Computed values

gaseous Te2, name: ditellurium / r2SCAN-D4//ωB97X-D3(BJ) (remark: this method's mean absolute error is over its lab check's limit) / EA_ad 2.06 eV
tricarbonyl(1,3-cyclohexadiene)ruthenium adsorbed on 4H-SiC(0001), with one OH on each top Si atom, non-dissociative adsorption, θ = 1.02 nm⁻² / r2SCAN+rVV10 (remark: an idealized termination) / E_def,surf 0.03 eV / molecular deformation energy on adsorption 0.01 eV / adsorbate-surface interaction energy E_int at the adsorbed geometry -0.63 eV / non-local dispersion part of the adsorption energy -0.43 eV
gaseous ZrF2(OH)2, name: difluorodihydroxozirconium / CCSD(T)//ωB97X-D3(BJ) (remark: not checked against measurements; the ion is at best metastable) / vertical detachment energy (VDE) of the anion 1.19 eV
sp²-hybridized amorphous BN, one Xe atom, bottleneck site of one supercell, within a ring formed by 9 B and 9 N atoms, centred 1.52 Å from the closest atom of the undistorted network, shortest contact Xe···B = 2.63 Å / rev-vdW-DF2 on r2SCAN+rVV10 geometries (remark: not checked against measurements; the glass is a bond-switching model; bonds of the glass change) / permeation activation energy EP (maximum along the most favorable pathway through the glass, measured from the free gas) 4.63 eV / activation energy for diffusion, from the most stable site to the top of the easiest path through the glass 4.74 eV
F/Al₃Lu(111) (L1_2, 1 adatom/cell), surface cell area 120 Å² / r2SCAN (remark: not checked against measurements) / fraction of reflected electrons with conserved in-plane wavevector 0.83 / interband reflection fraction for electrons 0.31
gaseous Ge(SH)⁻, triplet, anion of: (sulfanyl)germanium / ωB97X-D3(BJ) / vibrational zero-point energy 0.223 eV
SiHN(CH₃)₂* → N(CH₃)₂* + SiH* on Ni/Si-terminated NiSi(111) / r2SCAN+rVV10//rev-vdW-DF2 (remark: the same calculation in rev-vdW-DF2 missed its lab check) / forward activation barrier from the adsorbed reactant 0.19 eV
α-cristobalite SiO2(101) with 4.9 single silanols per nm², etch step (*O)3Hf(OH) + HCl(g) → (*O)3HfCl + H2O(g) (HCl replacing OH; Hf in place of the reacting Si atom), 1.63 nm² cell / HSE06-D3(BJ)//r2SCAN+rVV10 (remark: r2SCAN+rVV10 missed its lab check on barriers; a higher saddle may lie on the way; the saddle covers only a later part of the step; the saddle covers only part of the step) / activation energy of the reverse reaction starting from the adsorbed products 0.11 eV
2H-WSe₂ (space group P63/mmc) with Nb replacing 3.12% of the W atoms (5.0×10²⁰ cm⁻³), non-SOC calculation, bulk layered phase, ordered array of charge-neutral dopants, undoped lattice constants from r2SCAN+rVV10 / r2SCAN on r2SCAN+rVV10 geometries (remark: not checked against measurements; the sampled k-points may miss some valleys) / E_VBM − EF 0.227 eV / depth of EF below the CB edge 1.334 eV
amorphous In-Ga-Zn-O (In:Ga:Zn = 2:2:1), O atom (neighbours Zn at 1.86 Å (which has 4 O), Zn at 1.86 Å (5 O), In at 2.07 Å (6 O); 2.75 Å from the defect) at interstitial H (charge -1; as H on metal; nearest metals Zn at 1.6 Å, In at 1.9 Å, In at 3.0 Å, Zn at 3.3 Å and Zn at 3.3 Å) / HSE06 ΔSCF on r2SCAN geometries (remark: not checked against measurements; a learned potential made the glass; usually not the lowest form at this charge; includes a lasting rearrangement of the glass; without the cell's charged background, about 0.2 eV higher per unit of positive charge) / core-electron binding energy shift ΔCEBE of O 1s from the O mean in the defect-free film -0.92 eV
amorphous In-Ga-Zn-O (In:Ga:Zn = 3:1:2), metal with a share of the trapped electrons at an O vacancy holding one H (charge -1; with two electrons trapped on metals) / r2SCAN ΔSCF (remark: not checked against measurements; a learned potential made the glass; without the cell's charged background, about 0.2 eV higher per unit of positive charge; most sites may ionize in a larger cell; some sites include a lasting rearrangement of the glass; most sites are probably less stable than at charge +1) / In 3d BE shift vs. the defect-free film's In mean (average of 16 In sites) -0.37 eV / min. ΔBE(In 3d) (16 In sites, vs. mean In BE of the defect-free film) -1.23 eV / maximum ΔEB(In 3d) over 16 In-occupied sites, referenced to the mean for In in the defect-free film 0.14 eV / mean In 3d core-level binding-energy shift over the 6 sites bonded to 3 O (relative to the In mean in the defect-free film) -0.46 eV / mean In 3d core-level binding-energy shift over the 4 sites bonded to 4 O (relative to the In mean in the defect-free film) -0.24 eV / mean In 3d core-level binding-energy shift over the 4 sites bonded to 5 O (relative to the In mean in the defect-free film) -0.33 eV
the aqueous cleavage of the Ta-O bond of TaO(OH)2-OTaO(OH)2 (a cluster model of Ta2O5) by acid hydrolysis with H3O⁺, 4 further explicit waters, etchant at 1 mol/L, hydrolysis / LC-ωPBE-D3(BJ)/SMD//B3LYP-D4 (remark: this method missed its lab check; includes the metal's uptake of water; the metal may hold too few waters; forms with a further bridge, which can be much lower, were left out) / Gibbs free energy of the reactant complex relative to the separated reactants at 25 °C -86.7 kJ mol⁻¹ / free energy change from the separate reactants to the Ta-O bond-breaking transition state at 25 °C -16.3 kJ mol⁻¹ / ΔG of the product complex vs. separated reactants (25 °C) -38.0 kJ mol⁻¹